First-principles data

r2SCAN meta-GGA predicts that an O vacancy (charge +1; the missing O was bonded to 1 In and 2 Zn; nearest metals Zn at 1.9 Å, Zn at 2.0 Å, In at 2.7 Å, Ga at 3.6 Å and Zn at 3.6 Å) in a-InGaZnO₄ model prepared by cooling at 270 K/ps (remark: not checked against measurements; a learned potential made the glass; this form is never the stable one in HSE06) has an In, Ga and H hyperfine-induced ESR width (SD of the full spectrum about its centre) of 11.6 mT, an RMS field spread σB of the whole In, Ga and H EPR hyperfine pattern about its center of gravity (largest single-nucleus contribution excluded) of 9.5 mT and an effective fraction of the ~170-atom cell over which the spin is delocalised (participation ratio) of 0.052.